A surface Ga atom (bonded to 3 O, and to O of the adsorbate; 2.0 Å below the adsorbate-free surface's top heavy atom) beside reacted MoO2Cl2 (split into ClMoO2 (on Ga and O) and Cl (on Zn)) on bare a-InGaZnO4 surface (coverage 0.86 per nm²) was studied in PBEsol ΔSCF on r2SCAN+rVV10 geometries (remark: its lab check passed, but had no case like this; one small patch, and a learned potential made the glass; other products may be lower), where its Ga 2p3/2 chemical shift referenced to the substrate's own Ga 2p3/2 line equals 0.63 eV.